DFT results

Calculations on InAlSb₂ (F-43m) with PET-MAD-S 1.6+D3(BJ) (machine-learned potential) yield a formation energy from the elements of -0.2 eV atom⁻¹. Calculations on Co₃FeSi₄ (R3) with LDA (remark: doubtful: it includes the strain energy of another functional's geometry) yield a formation energy from the elements of -0.7 eV atom⁻¹. With GGA-PBE, we obtain for PbSiGe₂ (Cm) a formation energy from the elements of 0.2 eV atom⁻¹. With LDA, we obtain for Ga₅InN₆ (C2/m) (remark: doubtful: it includes the strain energy of another functional's geometry) a formation energy from the elements of -0.3 eV atom⁻¹. Calculations on K2CuPCl6 (Fm-3m) with GGA-PBEsol yield a formation energy from the elements of -1.1 eV atom⁻¹. With LAK, we obtain for PtCuAl₄ (Cmmm) (remark: doubtful: it includes the strain energy of another functional's geometry) a formation energy from the elements of -0.3 eV atom⁻¹. Calculations on Sr₂CdAlBi₄ (I-4m2) with PET-OMAD-S (machine-learned potential) yield a formation energy from the elements of -0.4 eV atom⁻¹. Calculations on VWN₂ (P-6m2) with SCAN (remark: doubtful: it includes the strain energy of another functional's geometry) yield a formation energy from the elements of -0.8 eV atom⁻¹. With PBE+U, we obtain for La3Ni5SiO14 (P3) a formation energy from the elements of -2.2 eV atom⁻¹. With GGA-PBEsol, we obtain for Y₃Sc₃InN₇ (R3m) (remark: doubtful: it includes the strain energy of another functional's geometry) a formation energy from the elements of -1.6 eV atom⁻¹. With TPSS, we obtain for VNbO4 (Imm2) (remark: doubtful: it includes the strain energy of another functional's geometry) a formation energy from the elements of -2.3 eV atom⁻¹. Calculations on a two-dimensional crystal of NbWS₄ with MACE-MPA-0 (machine-learned potential) yield a formation energy from the elements of -0.9 eV atom⁻¹. Calculations on monoclinic K₂TeCl₆ with r²SCAN yield a formation energy from the elements of -1.4 eV atom⁻¹. Calculations on KCu₃S₂ (C2/m) with GGA-PBEsol yield a formation energy from the elements of -0.5 eV atom⁻¹. With GGA-PBEsol, we obtain for Mg₂Cd₄Se₃Te₃ (P3m1) a formation energy from the elements of -0.6 eV atom⁻¹. Calculations on In₂AlGaPAs₃ (R3m) with MACE-MPA-0 (machine-learned potential) yield a formation energy from the elements of -0.3 eV atom⁻¹. With GGA-PBEsol, we obtain for NaLiNb₂O₆ (R3) (remark: doubtful: it includes the strain energy of another functional's geometry) a formation energy from the elements of -2.6 eV atom⁻¹. With rev-vdW-DF2, we obtain for RhSBr (Pmmn) a formation energy from the elements of -0.6 eV atom⁻¹. With PET-OMat-S (machine-learned potential), we obtain for NaLiNbSe₂ (P3m1) a formation energy from the elements of -0.7 eV atom⁻¹. With GGA-PBE, we obtain for GeZrO₄ (P2₁/c) a formation energy from the elements of -2.4 eV atom⁻¹. With PET-MAD-S 1.6 (machine-learned potential), we obtain for Ta₄NbN₅ (P-6m2) a formation energy from the elements of -1.4 eV atom⁻¹. With GGA-PBEsol, we obtain for InGa₃Al₂Sb₆ (Cm) (remark: doubtful: it includes the strain energy of another functional's geometry) a formation energy from the elements of -0.1 eV atom⁻¹. With GGA-PBE, we obtain for Sn₃SiS₈ (Pmmm) a formation energy from the elements of -0.2 eV atom⁻¹. With GGA-PBE, we obtain for WSiC₂ (P3m1) a formation energy from the elements of 0.3 eV atom⁻¹. Calculations on Ge₃Sn (P-4m2) with PET-OMAD-S (machine-learned potential) yield a formation energy from the elements of 0.0 eV atom⁻¹. Calculations on Sn₃Si (P-4m2) with LDA yield a formation energy from the elements of 0.1 eV atom⁻¹. Calculations on YCo₃AlSi (P6₃/mmc) with GGA-PBE yield a formation energy from the elements of -0.5 eV atom⁻¹. Calculations on ScInAl₂O₆ (R3) with WC (remark: doubtful: it includes the strain energy of another functional's geometry) yield a formation energy from the elements of -3.0 eV atom⁻¹. With GGA-PBEsol, we obtain for L12 Ni₃Pt (Pm-3m) a formation energy from the elements of -0.1 eV atom⁻¹. With GGA-PBEsol, we obtain for LiCu₄PBi₂ (P4/mmm) a formation energy from the elements of 0.0 eV atom⁻¹. With GGA-PBEsol, we obtain for KLaTi2O6 (P4/mmm) a formation energy from the elements of -3.2 eV atom⁻¹. Calculations on La₂ScAlO₆ (R-3) with GGA-PBE yield a formation energy from the elements of -3.4 eV atom⁻¹.